The (100) surface of Pt2CuAl in I4/mmm (9.9 Å film) was studied in HSE06 hybrid DFT (remark: doubtful: it includes the strain energy of another functional's geometry), where its surface formation energy equals 1.98 J m⁻².

Within PET-OMat-S (machine-learned potential), a (001) slab of Pb2SeTe in P4/nmm (12.6 Å film) is found to have a surface formation energy of 0.10 J m⁻².